DFT results

[r2SCAN+SOC] La1 Mg1 Ni2 P2 in No. 164: DOS near EF (about ±0.4 eV) = 0.438 states/eV per atom